Crystal  Space group  System  experiment  Functional  Remark  Result
YVRu2  P4/mmm  (110) surface, t_film = 8.7 Å  -  WC  doubtful: it includes the strain energy of another functional's geometry  surface energy 1.75 J/m2
HfZrTaSe6  Cm  sheet, 1 layer  -  DFT (LDA)  -  calculated band gap 0.00 eV
B4SbAs3  P-43m  -  -  DFT (PBE)  doubtful  static permittivity 10.6
zinc-blende AlSb  -  (110) surface, t_film = 13.1 Å  electron affinity 3.6 eV (single crystal, (110) face, 300 K)  PBEsol+D3  -  electron affinity 4.29 eV
SnGeSi  P3m1  (11-20) surface, H-capped slab of thickness 8.3 Å  -  DFT (r2SCAN)  -  electron affinity 3.34 eV
Nb2CP  P63/mmc  (11-20) surface, t_film = 8.2 Å  -  DFT (LDA)  -  work function 4.42 eV
Al  -  (001) film, about 10 Å thick, with Ni for the outermost Al  -  DFT (LDA)  doubtful  density of states within about 0.2 eV of the Fermi level 0.489 states/eV per atom
alpha-cristobalite GeO2  P41212  (001) surface, t_film = 7.2 Å  bulk GeO2 (rutile, P42/mnm): band gap 4.68 eV  HSE06@PBE  -  calculated band gap 4.08 eV
ZrTiS4  P-3m1  neutral Zr-on-Ti antisite, 24-atom cell  -  r²SCAN+D3(BJ)-ATM  -  calculated widest gap near the Fermi level 0.589 eV; calculated gap between filled and empty levels 0.589 eV
SnGe15  Cm  -  -  DFT (PBE)  -  lattice constant a 15.27 Å; lattice constant b 4.099 Å; lattice constant c 14.21 Å
MoPt2-type VPt2  -  (010) surface, t_film = 9.6 Å  -  revPBE  -  density of states within about 0.2 eV of the Fermi level 1.195 states/eV per atom
PtS  P42/mmc  (101) surface, t_film = 9.2 Å  -  RPBE  -  electron affinity 4.98 eV
SrAg2  Imma  (110) surface, t_film = 4.1 Å  -  PBE+D3(BJ)  doubtful: it includes the strain energy of another functional's geometry  surface energy 0.95 J/m2
hexagonal YPdAl  P-62m  (10-10) surface, 18.6 Å film  -  DFT (PBE)  -  density of states within about 0.2 eV of the Fermi level 0.756 states/eV per atom
PbSnI4  P2/m  nanosheet, 3-layer  -  HSE06@PBE  -  calculated smallest direct gap 2.647 eV
Sn2PbSiGe4  Pm  -  -  r²SCAN+SOC  doubtful: it includes the strain energy of another functional's geometry  energy of formation 0.15 eV/atom